Computed values

Al$_3$Lu (#221), atomic site-swapping disorder, long-range order parameter 0.74, where 1 is ordered and 0 random / DFT-PBEsol / minimum interatomic distance r$_{min}$ for Lu-Lu pairs: 2.97 Å / closest Lu···Al contact: 2.82 Å / minimum interatomic distance r$_{min}$ for Al-Al pairs: 2.59 Å
bcc Ta, Ir substitutional (Ir$_{\mathrm{Ta}}$) / DFT-PBEsol (remark: this method missed its lab check) / trace of the relaxation volume tensor: -5.1 Å3 / strain derivative of the formation energy under tensile biaxial strain in the (110) plane: 63 meV/% / strain derivative of the defect formation energy under uniaxial tension along [100]: 17 meV/%
β-Si$_3$N$_4$(0001) bearing 6.0 NH$_2$ groups and 6.0 NH groups per nm², reaction N-H* + SiMe2(NMe2)2 → N-SiMe(NMe2)2* + CH4 (first ligand exchange), 1.50 nm² cell / r2SCAN+rVV10 (remark: this method missed its lab check on barriers) / forward reaction barrier from the adsorbed state: 2.66 eV / transition-state energy relative to the separated reactants: 2.06 eV / reverse barrier height with respect to the products in their adsorbed state: 3.39 eV / overall activation energy, largest rise from any state to a later one, with desorption included: 2.66 eV
dissociation of C$_3$H$_6$O$_3$ into H⁺ and C$_3$H$_5$O$_3$⁻ in aqueous solution, ligand, in any protonation state: L-lactate / r2SCAN-D4/SMD//B3LYP-D4 with 12 explicit outer waters (remark: the method's mean absolute error on like measurements is 2.0 log units) / acid dissociation constant (pKa) at 25 °C: 1.0
vacancy-compensated Pr-doped Pca2₁ HfO$_2$, Pr on 6.25% of cation sites and vacancies on 1.56% of O sites, stress-free, one quasi-random Hf30Pr2O63 cell / DFT-HSE06 / mean static k value at fixed strain: 21.7 / clamped static relative permittivity along a (long axis): 19.2 / ε$_b$ at fixed strain (static): 22.8 / ε$_{33}$^S (static, polar axis c): 23.0
gaseous SiHF2Cl⁺, doublet, cation of: chlorodifluorosilane / ωB97X-D3(BJ) / ZPE correction: 0.430 eV / lowest normal-mode frequency (harmonic): 85 cm^-1 / highest harmonic frequency: 2416 cm^-1
tetragonal (P42/nmc) ZrO2 with uncompensated vacancies on 6.25% of the O sites, stress-free, Zr32O60 cell / DFT-r2SCAN (remark: not checked against measurements) / minimum pseudocubic lattice parameter: 5.081 Å / middle pseudocubic lattice parameter: 5.081 Å / largest of the three pseudocubic cell lengths: 5.198 Å
Ag at the bcc Mo Σ9 (114)[1-10] symmetric tilt GB, one solute atom per 0.84 nm² / DFT-PBEsol (remark: only its sign in r2SCAN was checked against measurements) / Rice-Wang embrittlement energy per solute atom, signed negative for embrittlers and positive for cohesion enhancers, solute not redistributed after cleavage: -0.94 eV
a free-standing (101) film of 5 cation layers cut from non-polar orthorhombic (Pbcn) HfO2, indexed on a 4.9 × 5.7 × 5.2 Å cell, bare / one-shot HSE06 on r2SCAN+rVV10 orbitals and geometries (remark: not checked against measurements; the k-mesh can miss a band edge) / χ (bulk CBM, two-surface average): 0.89 eV
a parallel bilayer of Bi2Se3 on InSe in AbbA BcAbC stacking, sites lettered from the bottom, anions in capitals, strained to a common lattice / rev-vdW-DF2 (remark: not checked against measurements) / dipole potential step (upper vacuum relative to lower vacuum): -18.7 mV / interlayer shear mode of rigid layers: 12.0 cm^-1 / interlayer breathing mode frequency in the rigid-layer approximation: 21.6 cm^-1
unsupported 6-cation-layer (001) slab cleaved from ferroelectric o-ZrO$_2$ (Pca21), polar axis c, with 2 × (O replaced by NH) on each face per 27 Å² cell, faces named by its polarization as cut / PBEsol on r2SCAN+rVV10 geometries (remark: not checked against measurements; the film left that phase as it relaxed, and what it became depends on the search) / area-normalized excess energy ΔE/2A (average of both faces, relative to the crystal and free NH$_3$ and H$_2$O at 0 K): 2.710 J/m² / energy with respect to the bulk monoclinic (P21/c) phase and isolated NH$_3$ and H$_2$O molecules at 0 K: 804.8 meV per cation
the gas-phase dissociative electron attachment e⁻ + ZrF2Cl2 → ZrFCl2⁻ + F / B2GP-PLYP-D3(BJ)//ωB97X-D3(BJ) (remark: not checked against measurements; a ground state's spin is unsure) / thermochemical threshold E$_{th}$(0 K): 5.30 eV
gas-phase dissociative ionization e⁻ + TaMeCl → TaMe + Cl⁺ + 2 e⁻ / PBE0-D3(BJ)//ωB97X-D3(BJ) (remark: not checked against measurements; a ground state's spin is unsure) / thermochemical threshold E$_{th}$(0 K): 17.97 eV
zincblende GaAs (#216), vacancy on the As sublattice (V$_{\mathrm{As}}$), charge -1 / DFT-r2SCAN (remark: the vacancy's electrons may be shared out unevenly) / Bader effective charge of an individual Ga atom at a distance of 2.0 Å from the defect center: 0.47 e / mean Bader charge on 3 Ga atoms at 2.1 Å from the defect centre: 0.46 e / mean Bader charge on 4 As atoms at 3.7 Å from the defect centre: -0.65 e / mean Bader charge on 8 As atoms at 4.0 Å from the defect centre: -0.67 e / mean Bader charge on 4 Ga atoms at 4.8 Å from the defect centre: 0.65 e
O vacancy near the amorphous HfO$_2$/amorphous In$_2$O$_3$ interface, 0.7 Å into the amorphous HfO2 from interface 2, at a site bonded to 2 Hf + 2 In, Fermi level at the VBM of amorphous In2O3, against O2 molecules / DFT-HSE06 (remark: one site in one model; not checked against measurements) / formation energy of the 0 charge state: 5.06 eV
surface reaction CO$_2$_ads → CO_ads + O_ads on Ru(0001) with 9.8 × 10¹⁴ cm⁻² of preadsorbed O, 1.02 nm² cell / rev-vdW-DF2 / transition-state O–C bond length for the bond being broken: 1.82 Å / absolute value of the transition-state imaginary frequency, frozen slab: 361 cm^-1 / total net Bader charge of the adsorbed species in the TS geometry: -0.73 e / ΔZPE‡ (forward): -0.06 eV